Calculated properties

An F atom (bonded to H, and to Al of the surface; donating an H bond to O) of intact adsorbed HF on clean surface of Al₂O₃ in the amorphous phase (at a coverage of 0.90/nm²) was studied in r2SCAN+rVV10 (remark: one small patch, and a learned potential made the glass; at best metastable, as a reacted form is lower), where its bonded F–H distance equals 1.01 angstrom, its bond length between adsorbate F and surface Al equals 2.06 angstrom, its H···O hydrogen-bond length (as donor) equals 1.53 angstrom and its vertical distance above the highest heavy atom of the adsorbate-free surface equals -0.5 angstrom.
Within r2SCAN+rVV10, an F atom (bonded to H) of gaseous hydrogen fluoride (HF) (in the isolated-molecule limit) is found to have a bonded F–H distance of 0.92 angstrom.
Within r2SCAN+rVV10, an F atom (in HF, which has no bond to the surface; bonded to H; donating an H bond to F) of reacted F2 (split into HF (with H from the slab, with no bond to the surface) and F (on Ru)) on Ru(0001), with a full layer of H in fcc hollows (coverage 0.99 per nm²) (remark: other products may be lower) is found to have a bonded F–H distance of 0.94 angstrom, a H···F hydrogen-bond length (as donor) of 1.66 angstrom and a vertical distance above the highest heavy atom of the adsorbate-free surface of 3.3 angstrom.
An F atom (in HF, which has no bond to the surface; bonded to H; donating an H bond to F) of reacted XeF2 (split into Xe (with no bond to the surface), F (on Si) and HF (with H from the slab, with no bond to the surface)) on Si(111) surface with each outermost Si atom capped by one H atom (at a coverage of 0.87/nm²) was studied in r2SCAN+rVV10 (remark: other products may be lower), where its bonded F–H distance equals 0.93 angstrom, its H···F hydrogen-bond length (as donor) equals 1.72 angstrom and its vertical distance above the highest heavy atom of the adsorbate-free surface equals 3.0 angstrom.